Calculated properties

## Pd6BiSe (space group R-3m)
r2SCAN results
Se 4p PDOS per atom integrated over occupied states: 4.2
barycentre of the filled part of the Se 4p band referenced to the Fermi energy: -5.02 eV

## Au3O4 (space group P2_1/c)
r2SCAN results
saturation magnetic polarisation Js: 0.068 T
electron spin polarisation at εF: -1 %

## Ba3Ir4Ge4 (space group I-43m)
r2SCAN results
Im ε_inter at ħω = 0.5 eV: 40
Im ε_inter at ħω = 0.75 eV: 21
Im ε_inter at ħω = 1 eV: 9.9
Im ε_inter at ħω = 1.25 eV: 19
Im ε_inter at ħω = 1.5 eV: 17
Im ε_inter at ħω = 2 eV: 14

## Ti2InSb3 (space group P-4m2)
r2SCAN results
second-order elastic constant C11: 151 GPa
second-order elastic constant C12: 60.3 GPa
second-order elastic constant C13: 47.6 GPa
second-order elastic constant C33: 170 GPa
second-order elastic constant C44: 38.1 GPa
second-order elastic constant C66: 88.2 GPa